YFePdSi₂ (yttrium iron palladium silicide) (I-4m2, tetragonal) | DFT-r2SCAN | Y-site Vzz -2.68 ×10²¹ V/m² | yttrium electric field gradient (EFG) asymmetry parameter 0.01 | Fe-site Vzz 2.32 ×10²¹ V/m² | iron electric field gradient (EFG) asymmetry parameter 0.48 | Pd-site Vzz 2.71 ×10²¹ V/m² | palladium electric field gradient (EFG) asymmetry parameter 0.00
Sr₂InBiAs (strontium indium bismuth arsenide) (P2₁/m, monoclinic) | r2SCAN+rVV10 | In-site Vzz 7.01 ×10²¹ V/m² | indium electric field gradient (EFG) asymmetry parameter 0.99 | absolute value of eQV_zz/h at the indium nucleus 131 MHz | In NQR frequency ν_NQR (highest line) 20.0 MHz | Bi-site Vzz -80.9 ×10²¹ V/m² | bismuth electric field gradient (EFG) asymmetry parameter 0.62
C₆H₂₀Cl₄N₄ (C2/m, monoclinic) | r2SCAN+rVV10 | N-site Vzz 2.27 ×10²¹ V/m² | nitrogen electric field gradient (EFG) asymmetry parameter 0.09 | absolute value of eQV_zz/h at the nitrogen nucleus 1.12 MHz | N NQR frequency ν_NQR (highest line) 0.865 MHz
AgNp₂I₈ (silver neptunium iodide) (C2/m, monoclinic) | r2SCAN+rVV10 | Ag-site Vzz 1.47 ×10²¹ V/m² | silver electric field gradient (EFG) asymmetry parameter 0.17
HgN₂Br₂ (C2/m, monoclinic) | r2SCAN+rVV10 | N-site Vzz -11.5 ×10²¹ V/m² | nitrogen electric field gradient (EFG) asymmetry parameter 0.01 | absolute value of eQV_zz/h at the nitrogen nucleus 5.68 MHz | N NQR frequency ν_NQR (highest line) 4.27 MHz | Br-site Vzz 41.7 ×10²¹ V/m² | bromine electric field gradient (EFG) asymmetry parameter 0.09
intermetallic CaLaMg₂Sn₂ (P-3m1, trigonal) | DFT-r2SCAN | Sn-site Vzz 1.91 ×10²¹ V/m² | tin electric field gradient (EFG) asymmetry parameter 0.00
intermetallic Mg₆IrBi₂ (P-62m, hexagonal) | DFT-r2SCAN | Bi-site Vzz 6.87 ×10²¹ V/m² | bismuth electric field gradient (EFG) asymmetry parameter 0.00 | absolute value of eQV_zz/h at the bismuth nucleus 70.1 MHz | Bi NQR frequency ν_NQR (highest line) 11.7 MHz
intermetallic TiNbAu (P2₁/m, monoclinic) | DFT-r2SCAN | Ti-site Vzz -1.61 ×10²¹ V/m² | titanium electric field gradient (EFG) asymmetry parameter 0.05 | absolute value of eQV_zz/h at the titanium nucleus 9.59 MHz | Ti NQR frequency ν_NQR (highest line) 2.05 MHz | Nb-site Vzz -7.40 ×10²¹ V/m² | niobium electric field gradient (EFG) asymmetry parameter 0.24
intermetallic Sc₄NiCu₂Al (R-3m, rhombohedral) | DFT-r2SCAN | Ni-site Vzz 1.82 ×10²¹ V/m² | nickel electric field gradient (EFG) asymmetry parameter 0.00 | absolute value of eQV_zz/h at the nickel nucleus 7.14 MHz | Ni NQR frequency ν_NQR (highest line) 3.57 MHz | Cu-site Vzz 0.31 ×10²¹ V/m² | copper electric field gradient (EFG) asymmetry parameter 0.00
YZn₂Ge₂ (yttrium zinc germanide) (Cmcm, orthorhombic) | DFT-r2SCAN | Y-site Vzz 1.72 ×10²¹ V/m² | yttrium electric field gradient (EFG) asymmetry parameter 0.02
In₄BiTe₂ (indium bismuth telluride) (I4₁/amd, tetragonal) | r2SCAN+rVV10 | In-site Vzz -5.05 ×10²¹ V/m² | indium electric field gradient (EFG) asymmetry parameter 0.71 | absolute value of eQV_zz/h at the indium nucleus 94.2 MHz | In NQR frequency ν_NQR (highest line) 15.0 MHz | Bi-site Vzz -30.3 ×10²¹ V/m² | bismuth electric field gradient (EFG) asymmetry parameter 0.00
C₉H₄MnN₂O₄ (P2₁/c, monoclinic) | r2SCAN+rVV10 | Mn-site Vzz 4.73 ×10²¹ V/m² | manganese electric field gradient (EFG) asymmetry parameter 0.72 | absolute value of eQV_zz/h at the manganese nucleus 37.7 MHz | Mn NQR frequency ν_NQR (highest line) 10.5 MHz